Computed values

α-SnS in Pnma, at 3 GPa | r2SCAN-L | calculated min. direct gap: 1.050 eV; vs experiment: SnS (orthorhombic, Pnma) at ambient pressure: smallest direct gap = 1.3 eV (bulk)
Ra₂AsI in R3̄m | DD-r2SCANH | calculated min. direct gap: 2.457 eV
GaAl₃As₂PSb in Cm | HSE | calculated min. direct gap: 1.220 eV
ScIn₂YN₄ in R3m | GGA-PBEsol | calculated min. direct gap: 1.341 eV
Si3Ge5 in Pmm2 | HSEsol | calculated min. direct gap: 1.120 eV
RbAgCdTe2 in I-4m2, on the lattice of RbNaCdTe2 | DFT-LDA | calculated min. direct gap: 0.458 eV
In₂GaAs₃ in P3m1, lattice fixed to that of In₂GaP₃ | PBE0 | calculated min. direct gap: 1.566 eV
GaAlB₂N₄ in Pm | DSH | calculated min. direct gap: 6.046 eV
CsRbTe in P4/nmm | RS-DDH | calculated min. direct gap: 3.580 eV
Zn₂HfO₄ in Pbam | HSE | calculated min. direct gap: 4.425 eV
Sn₂Be₂SSe₃ in P3m1 | GW (G0W0@HSE06) | calculated min. direct gap: 1.100 eV
CsYHgBr6 in P312, at 3 GPa | r²SCAN | calculated min. direct gap: 2.380 eV